DFT results

crystal	system	theory	remark	lower bound on log10 of the TiN(100):SiO2 uptake-rate ratio at 150 °C	lower bound on log10 of the TiN(100):SiO2 uptake-rate ratio at 250 °C	lower bound on log10 of the TiN(100):SiO2 uptake-rate ratio at 350 °C	upper limit of log10 of the uptake rate on TiN(100) over that on SiO2 at 150 °C	upper limit of log10 of the uptake rate on TiN(100) over that on SiO2 at 250 °C	upper limit of log10 of the uptake rate on TiN(100) over that on SiO2 at 350 °C
bare TiN(100) versus amorphous SiO2 with 4.1 OH per nm²	initial uptake of tricarbonyl(trimethylenemethane)ruthenium after the inhibitor trichloro(propyl)silane (100 Pa; a layer with a one-molecule gap in each cell wherever it stays), precursor pressure of 10 Pa	transition-state theory on optB88-vdW//r2SCAN+rVV10 (no better than guessing on published processes)	r2SCAN+rVV10 missed its lab check on sticking probabilities; first steps on ideal surfaces, not a film's selectivity; one patch of a glass that a learned potential made; the limits are for a further step that takes 1 s or no time; the reference surface relaxed to a lower form; the slab has a lower form; this approach missed its lab check on selectivity; uptake on TiN(100) is rough	-2.4	-4.4	-5.6	4.6	3.7	5.0